1. CuRbCl2 (space group P4/nmm): RS-DDH calculated band gap 4.5 eV
2. ordered Mg0.8Zn0.2S (space group I4/m): EV93 mean electron mass 0.42 electron masses
3. MoNbCSn (space group P-3m1): r²SCAN resistivity from phonons at 300 K (in the basal plane) 33.69 μΩ cm, resistivity from phonons at 300 K (along c) 55.31 μΩ cm, electron-phonon coupling constant λ 0.731, electrons' mean free path at 300 K 3.443 nm
4. Ru3WNbTa (space group Pm): GGA-PBEsol (remark: without LO-TO splitting) top optical phonon 246 cm⁻¹
5. MoHfS2Te2 (space group P-6m2): rVV10 energy of formation -0.8 eV per atom
6. vanadium ditelluride (VTe2) (space group P-3m1): LDA (remark: doubtful; without LO-TO splitting) top optical phonon 292 cm⁻¹
7. Cu4Ti3 (space group I4/mmm), +1% biaxial strain parallel to (001): r²SCAN strain normal to the (001) plane -0.953 %
8. CdPb3Te4 (space group Cmmm): PET-MAD-S 1.6 (machine-learned potential) volume 33 Å³ per atom
9. ordered Ca0.5Sr1.5Zn (space group P4mm), with the lattice vectors of BaSr3Zn2: r²SCAN resistivity from phonons at 300 K (in the basal plane) 29.41 μΩ cm, resistivity from phonons at 300 K (along c) 30.07 μΩ cm, electron-phonon coupling constant λ 0.306, electrons' mean free path at 300 K 7.727 nm
10. AgCd2GaS4 (space group I-42m): LDA mean electron mass 0.10 electron masses
11. Sr2RuGa (space group R3m): MS-PBEl volume 33 Å³ per atom
12. Au3CsSe2 (space group P-3m1): GGA-PBEsol (remark: without LO-TO splitting) top optical phonon 246 cm⁻¹
13. SnMgCuAgTe4 (space group I-4), +2% axial strain along [001] at fixed cross-section: r²SCAN+D3(BJ)-ATM calculated band gap 0.3 eV
14. Mg3Cu4Al (space group P4/mmm): PET-OMat-S (machine-learned potential) lowest optical phonon at the zone centre (negative if imaginary) 86.15 cm⁻¹
15. WTa2HfO10 (space group P4mm), +1.8% [110]/[001] shear strain: HSE calculated smallest direct gap 3.287 eV, energy relative to the unstrained cell 0.333 meV/atom, shear stress 0.414 GPa
16. PtSiS3 (space group C2/m): MACE-MPA-0 (machine-learned potential) (remark: doubtful: it includes the strain energy of another functional's geometry) energy of formation -0.5 eV per atom
17. L12 YAl3 (space group Pm-3m): HSE12 (remark: without LO-TO splitting) top optical phonon 303 cm⁻¹
18. Ag2SrSe2 (space group P-3m1): N12 (remark: doubtful) mean electronic relative permittivity 9.319, long-wavelength refractive index (mean over directions) 3.053
19. Zn2AuZr (space group F-43m): LDA density of states within about 0.2 eV of the Fermi level 0.347 states/eV per atom, mean Fermi velocity 6.466 10⁵ m/s
20. FePt2Zn (space group P4/mmm): r²SCAN lowest optical phonon at the zone centre (negative if imaginary) 77.56 cm⁻¹
21. V2Nb2GeSi (space group P4mm): r²SCAN+SOC volume 15 Å³ per atom
22. Zn4SSe2Te (space group Pmm2): HSE lattice constant a 4.070 Å, lattice constant b 4.071 Å, lattice constant c 11.44 Å, density 5.073 g/cm³, mean distance to the nearest neighbour 2.463 Å
23. SnCo2Ge2 (space group P-3m1): r²SCAN density of states within about 0.2 eV of the Fermi level 0.500 states/eV per atom, Drude plasma energy (mean over directions) 2.779 eV, Drude plasma energy (in the basal plane) 2.701 eV, Drude plasma energy (along c) 2.930 eV, resistivity times mean free path, ρλ (mean over directions) 20.88 10⁻¹⁶ Ω m², resistivity times mean free path, ρλ (in the basal plane) 29.37 10⁻¹⁶ Ω m²
24. Al6P3AsSb2 (space group P3m1), +0.5% uniaxial strain along [0001]: PET-MAD-S 1.6 (machine-learned potential) mean lattice thermal conductivity at 300 K 25.07 W/(m K), lattice thermal conductivity across the c axis at 300 K 31.86 W/(m K), lattice thermal conductivity along the c axis at 300 K 11.48 W/(m K), mean lattice thermal conductivity at 300 K with a single isotope of each element 25.25 W/(m K)